Computed values

When Ga4AlIn3As4Sb4 (Cm) is calculated with PET-OMAD-S (machine-learned potential), the shear modulus (Hill average) is 20.05 GPa, the Young's modulus (Hill average) is 52.50 GPa, the highest zone-centre vibration of the computed cell is 325.6 cm⁻¹, the energy of mixing from GaAlAsSb and GaInAsSb in the P2/m structure is 0.688 meV/atom, the Poisson's ratio (Hill average) is 0.309 and the Vickers hardness (empirical estimate) is 3.027 GPa.

When Hf3Zr2V3N8 (R3m) is calculated with PET-OMat-S (machine-learned potential), the shear modulus (Hill average) is 129.1 GPa, the Young's modulus (Hill average) is 326.2 GPa, the elastic constant C11 is 384.4 GPa, the elastic constant C12 is 143.2 GPa, the elastic constant C13 is 159.1 GPa and the elastic constant C33 is 380.1 GPa.

When orthorhombic zirconium cobalt nickel germanide (Zr2CoNi3Ge3) (Amm2) is calculated with PET-OMat-S (machine-learned potential), the shear modulus (Hill average) is 55.50 GPa, the Young's modulus (Hill average) is 149.0 GPa, the highest zone-centre vibration of the computed cell is 274.6 cm⁻¹, the Poisson's ratio (Hill average) is 0.342, the longitudinal speed of sound in a polycrystal is 5.341 km/s and the transverse speed of sound in a polycrystal is 2.615 km/s.

When Zr2PtNi2 (P4/mbm) is calculated with MACE-MPA-0 (machine-learned potential), the shear modulus (Hill average) is 54.23 GPa, the Young's modulus (Hill average) is 145.5 GPa, the elastic constant C11 is 216.4 GPa, the elastic constant C12 is 117.4 GPa, the elastic constant C13 is 121.1 GPa and the elastic constant C33 is 223.5 GPa.

We ran MACE-MPA-0 (machine-learned potential) on cubic ordered In0.75Ga0.25Se (Pm-3m) and found that its shear modulus (Hill average) is 18.99 GPa, its Young's modulus (Hill average) is 49.42 GPa, its highest zone-centre vibration of the computed cell is 130.7 cm⁻¹, its energy of mixing from InSe and GaSe in the Fm-3m structure is 6.063 meV/atom, its Poisson's ratio (Hill average) is 0.301 and its longitudinal speed of sound in a polycrystal is 3.336 km/s.

When rhombohedral HgAsP (R3m) is calculated with r2SCAN, the shear modulus (Hill average) is 13.53 GPa, the Young's modulus (Hill average) is 34.26 GPa, the elastic constant C11 is 95.58 GPa, the elastic constant C12 is 19.69 GPa and the elastic constant C13 is 6.95 GPa.

We ran PET-MAD-S 1.6 (machine-learned potential) on Ti4SiN3 (P63/mmc) and found that its shear modulus (Hill average) is 131.3 GPa, its Young's modulus (Hill average) is 324.4 GPa, its elastic constant C11 is 347.6 GPa, its elastic constant C12 is 107.0 GPa, its elastic constant C13 is 145.9 GPa and its elastic constant C33 is 351.9 GPa.

When hexagonal tantalum niobium nitride (Ta5Nb2N7) (P-6m2) is calculated with PBEsol, the shear modulus (Hill average) is 248.6 GPa, the Young's modulus (Hill average) is 604.8 GPa, the elastic constant C11 is 653.3 GPa, the elastic constant C12 is 217.2 GPa and the elastic constant C13 is 156.0 GPa.

We ran PET-OMat-S+D3(BJ) (machine-learned potential) on orthorhombic ordered In0.125Ga0.125Al0.75P0.5As0.5 (Imm2) and found that its shear modulus (Hill average) is 39.87 GPa, its Young's modulus (Hill average) is 101.8 GPa, its highest zone-centre vibration of the computed cell is 421.6 cm⁻¹, its energy of mixing from InAl3P2As2 and GaAl3P2As2 in the Amm2 structure is 2.044 meV/atom, its Poisson's ratio (Hill average) is 0.276 and its Vickers hardness (empirical estimate) is 6.020 GPa.

We ran HISS on cubic intermetallic TiAuTl (F-43m) and found that its shear modulus (Hill average) is 37.70 GPa, its Young's modulus (Hill average) is 102.5 GPa, its elastic constant C11 is 154.7 GPa, its elastic constant C12 is 105.2 GPa, its elastic constant C44 is 50.03 GPa and its Poisson's ratio (Hill average) is 0.360.

When tetragonal intermetallic Ir2Ni5Pt7Ag2 (I-42m) is calculated with PET-OMat-S (machine-learned potential), the shear modulus (Hill average) is 66.86 GPa, the Young's modulus (Hill average) is 180.4 GPa, the highest zone-centre vibration of the computed cell is 212.1 cm⁻¹, the energy of mixing from IrNi6Ag and IrPt6Ag in the P4/mmm structure is -23.67 meV/atom, the Poisson's ratio (Hill average) is 0.349 and the longitudinal speed of sound in a polycrystal is 4.197 km/s.

We ran MACE-MPA-0 (machine-learned potential) on rhombohedral intermetallic NiAg2Cu4 (R3m) and found that its shear modulus (Hill average) is 39.55 GPa, its Young's modulus (Hill average) is 106.8 GPa, its elastic constant C11 is 195.6 GPa, its elastic constant C12 is 97.80 GPa, its elastic constant C13 is 72.48 GPa and its elastic constant C33 is 189.7 GPa.

When orthorhombic intermetallic ScHfRuIr (Imm2) is calculated with PET-OMat-S (machine-learned potential), the shear modulus (Hill average) is 90.35 GPa, the Young's modulus (Hill average) is 232.3 GPa, the Poisson's ratio (Hill average) is 0.285, the longitudinal speed of sound in a polycrystal is 4.876 km/s, the transverse speed of sound in a polycrystal is 2.672 km/s and the elastic Debye temperature is 345.3 K.

We ran PET-OMat-S (machine-learned potential) on BeAg2SnTe2S2 (C2) and found that its shear modulus (Hill average) is 15.18 GPa, its Young's modulus (Hill average) is 40.74 GPa, its highest zone-centre vibration of the computed cell is 526.6 cm⁻¹, its energy of mixing from BeAg2SnS4 and BeAg2SnTe4 in the I-4 structure is 28.72 meV/atom, its Poisson's ratio (Hill average) is 0.342 and its longitudinal speed of sound in a polycrystal is 3.459 km/s.

We ran PET-OMAD-S (machine-learned potential) on rhombohedral palladium boride (Pd3B2) (R-3c) and found that its shear modulus (Hill average) is 67.00 GPa, its Young's modulus (Hill average) is 181.9 GPa, its elastic constant C11 is 294.4 GPa, its elastic constant C12 is 138.4 GPa, its elastic constant C13 is 198.1 GPa and its elastic constant C33 is 260.8 GPa.

When rhombohedral InSbTe2 (R-3m) is calculated with LDA, the shear modulus (Hill average) is 24.59 GPa, the Young's modulus (Hill average) is 62.07 GPa, the elastic constant C11 is 76.99 GPa, the elastic constant C12 is 22.12 GPa and the elastic constant C13 is 34.65 GPa.

When CuAg3Ge2S6 (P1) is calculated with PET-OMAD-S (machine-learned potential), the shear modulus (Hill average) is 17.02 GPa, the Young's modulus (Hill average) is 46.93 GPa, the highest zone-centre vibration of the computed cell is 402.7 cm⁻¹, the energy of mixing from Cu2GeS3 and Ag2GeS3 in the Imm2 structure is 5.436 meV/atom, the Poisson's ratio (Hill average) is 0.379 and the longitudinal speed of sound in a polycrystal is 4.227 km/s.

When tetragonal ordered YGa0.2Al0.8 (P4/mmm) is calculated with MACE-MPA-0 (machine-learned potential), the shear modulus (Hill average) is 35.89 GPa, the Young's modulus (Hill average) is 90.72 GPa, the elastic constant C11 is 90.48 GPa, the elastic constant C12 is 50.69 GPa, the elastic constant C13 is 51.34 GPa and the elastic constant C33 is 88.70 GPa.

When Al2Si2SO5 (Cm) is calculated with r2SCAN, the shear modulus (Hill average) is 83.17 GPa, the Young's modulus (Hill average) is 209.1 GPa, the energy of mixing from AlSiO3 and AlSiS3 in the P-31m structure is 75.47 meV/atom, the Poisson's ratio (Hill average) is 0.257, the longitudinal speed of sound in a polycrystal is 8.999 km/s and the transverse speed of sound in a polycrystal is 5.147 km/s.

We ran PET-OMat-S (machine-learned potential) on CoPTe (Pmn21) and found that its shear modulus (Hill average) is 76.86 GPa, its Young's modulus (Hill average) is 190.4 GPa, its Poisson's ratio (Hill average) is 0.239, its longitudinal speed of sound in a polycrystal is 5.652 km/s, its transverse speed of sound in a polycrystal is 3.311 km/s and its elastic Debye temperature is 423.6 K.

When MgCdZnS3 (Cm) is calculated with PBEsol, the shear modulus (Hill average) is 21.82 GPa, the Young's modulus (Hill average) is 58.85 GPa and the Poisson's ratio (Hill average) is 0.349.

When Ta8HfVB12 (C2/m) is calculated with SevenNet-0 (machine-learned potential), the shear modulus (Hill average) is 89.89 GPa, the Young's modulus (Hill average) is 243.0 GPa, the highest zone-centre vibration of the computed cell is 664.0 cm⁻¹, the energy of mixing from Ta4VB6 and Ta4HfB6 in the Cmmm structure is 17.89 meV/atom, the Poisson's ratio (Hill average) is 0.352 and the longitudinal speed of sound in a polycrystal is 5.579 km/s.

When Ge4S2SeTe (P21/m) is calculated with PBEsol, the shear modulus (Hill average) is 26.85 GPa, the Young's modulus (Hill average) is 66.16 GPa, the Poisson's ratio (Hill average) is 0.232, the longitudinal speed of sound in a polycrystal is 3.775 km/s, the transverse speed of sound in a polycrystal is 2.230 km/s and the elastic Debye temperature is 264.2 K.

When tetragonal intermetallic TiPtAu (I4mm) is calculated with PET-MAD-S 1.6 (machine-learned potential), the shear modulus (Hill average) is 45.25 GPa, the Young's modulus (Hill average) is 123.9 GPa, the elastic constant C11 is 185.3 GPa, the elastic constant C12 is 169.7 GPa, the elastic constant C13 is 117.3 GPa and the elastic constant C33 is 241.2 GPa.

We ran PET-MAD-S 1.6 (machine-learned potential) on monoclinic BeCu3Se2Te2 (C2) and found that its shear modulus (Hill average) is 15.56 GPa, its Young's modulus (Hill average) is 43.22 GPa, its highest zone-centre vibration of the computed cell is 504.2 cm⁻¹, its energy of mixing from Be2SeTe and Cu2SeTe in the I-42d structure is 27.18 meV/atom, its Poisson's ratio (Hill average) is 0.389 and its longitudinal speed of sound in a polycrystal is 3.831 km/s.

When YPdAuZn5 (C2/m) is calculated with PET-MAD-S 1.6 (machine-learned potential), the shear modulus (Hill average) is 20.40 GPa, the Young's modulus (Hill average) is 56.66 GPa, the highest zone-centre vibration of the computed cell is 215.1 cm⁻¹, the Poisson's ratio (Hill average) is 0.389, the longitudinal speed of sound in a polycrystal is 3.606 km/s and the transverse speed of sound in a polycrystal is 1.538 km/s.

We ran MACE-MPA-0 (machine-learned potential) on GaAl3As3Sb (P3m1) and found that its shear modulus (Hill average) is 30.19 GPa, its Young's modulus (Hill average) is 78.90 GPa, its elastic constant C11 is 108.1 GPa, its elastic constant C12 is 50.16 GPa, its elastic constant C13 is 40.91 GPa and its elastic constant C33 is 133.1 GPa.

When orthorhombic intermetallic Cu7PtAu (Imm2) is calculated with PET-OMAD-S (machine-learned potential), the shear modulus (Hill average) is 49.87 GPa, the Young's modulus (Hill average) is 136.0 GPa, the highest zone-centre vibration of the computed cell is 239.8 cm⁻¹, the energy of mixing from Pt8Au and Cu8Au in the Immm structure is -63.89 meV/atom, the Poisson's ratio (Hill average) is 0.363 and the longitudinal speed of sound in a polycrystal is 4.332 km/s.

We ran SevenNet-0 (machine-learned potential) on Pb2Sn2TeS3 (P4/mmm) and found that its shear modulus (Hill average) is 19.07 GPa, its Young's modulus (Hill average) is 50.34 GPa, its elastic constant C11 is 101.0 GPa, its elastic constant C12 is 17.43 GPa, its elastic constant C13 is 20.45 GPa and its elastic constant C33 is 101.2 GPa.

When monoclinic hafnium nickel germanide (Hf2NiGe2) (C2/m) is calculated with MACE-MPA-0 (machine-learned potential), the shear modulus (Hill average) is 77.58 GPa, the Young's modulus (Hill average) is 198.3 GPa, the Poisson's ratio (Hill average) is 0.278, the longitudinal speed of sound in a polycrystal is 4.753 km/s, the transverse speed of sound in a polycrystal is 2.636 km/s and the elastic Debye temperature is 342.1 K.

When tetragonal intermetallic V4W3 (I4/mmm) is calculated with PET-OMAD-S (machine-learned potential), the shear modulus (Hill average) is 53.48 GPa, the Young's modulus (Hill average) is 148.3 GPa, the elastic constant C11 is 326.0 GPa, the elastic constant C12 is 167.3 GPa, the elastic constant C13 is 163.8 GPa and the elastic constant C33 is 327.7 GPa.

We ran MACE-MPA-0 (machine-learned potential) on tetragonal intermetallic Ca2Mg3La (P4/mmm) and found that its shear modulus (Hill average) is 16.92 GPa, its Young's modulus (Hill average) is 42.25 GPa, its elastic constant C11 is 40.28 GPa, its elastic constant C12 is 22.74 GPa, its elastic constant C13 is 22.13 GPa and its elastic constant C33 is 37.72 GPa.